Computed values

Q: What does DFT-PBE give for Hf5GaSb2 (hafnium gallium antimonide) (No. 140)?
A: The density ρ is 12.00 g/cc, the energy above the lowest-energy combination of other phases is -64 meV per atom, the E_coh per atom is 5.53 eV atom⁻¹ and the electronic DOS g(EF) is 0.51 per eV per atom.

Q: What does DFT-PBE give for Ca2TaN3 (calcium tantalum nitride) (No. 12)?
A: The density ρ is 6.44 g/cc, the energy above the lowest-energy combination of other phases is 45 meV per atom and the E_coh per atom is 5.85 eV atom⁻¹.

Q: What does DFT-r2SCAN give for La2Fe2Ga2C (lanthanum iron gallium carbide) (No. 12)?
A: The density ρ is 6.65 g/cc, the energy above the lowest-energy combination of other phases is 81 meV per atom, the E_coh per atom is 4.72 eV atom⁻¹ and the electronic DOS g(EF) is 0.25 per eV per atom.

Task: estimate the DFT-r2SCAN result for Ba3Rh2O7 (barium rhodium oxide) (No. 139).
Answer: density ρ 7.05 g/cc, energy above the lowest-energy combination of other phases 50 meV per atom, E_coh per atom 5.07 eV atom⁻¹ and electronic DOS g(EF) 0.48 per eV per atom

Task: estimate the DFT-r2SCAN result for Pt3CrO8 (platinum chromium oxide) (No. 10).
Answer: density ρ 10.11 g/cc, energy above the lowest-energy combination of other phases 10 meV per atom, E_coh per atom 4.61 eV atom⁻¹ and electronic DOS g(EF) 0.40 per eV per atom

Q: What does r2SCAN+U+rVV10 give for RbCo2O3 (rubidium cobalt oxide) (No. 9)?
A: The density ρ is 4.89 g/cc.

Task: estimate the r2SCAN+rVV10 result for K3Sr2Bi3Se8 (potassium strontium bismuth selenide) (No. 166).
Answer: density ρ 5.37 g/cc, energy above the lowest-energy combination of other phases 6 meV per atom and E_coh per atom 3.53 eV atom⁻¹

Q: What does DFT-r2SCAN give for ThSnTe (thorium tin telluride) (No. 129)?
A: The density ρ is 8.84 g/cc, the energy above the lowest-energy combination of other phases is -124 meV per atom, the E_coh per atom is 4.96 eV atom⁻¹ and the electronic DOS g(EF) is 0.21 per eV per atom.

Task: estimate the r2SCAN+rVV10 result for YCuTi2S6 (yttrium copper titanium sulfide) (No. 148).
Answer: density ρ 3.73 g/cc, energy above the lowest-energy combination of other phases 74 meV per atom and E_coh per atom 5.18 eV atom⁻¹

Task: estimate the r2SCAN+rVV10 result for HoErN2 (holmium erbium nitride) (No. 166).
Answer: density ρ 10.64 g/cc and energy above the lowest-energy combination of other phases 0 meV per atom

Q: What does DFT-r2SCAN give for CsMgSb (cesium magnesium antimonide) (No. 194)?
A: The density ρ is 3.75 g/cc, the energy above the lowest-energy combination of other phases is 121 meV per atom and the E_coh per atom is 2.27 eV atom⁻¹.

Q: What does DFT-r2SCAN give for TaNb3Fe2B4 (Amm2)?
A: The density ρ is 8.96 g/cc, the energy above the lowest-energy combination of other phases is 14 meV per atom, the E_coh per atom is 6.81 eV atom⁻¹ and the electronic DOS g(EF) is 0.32 per eV per atom.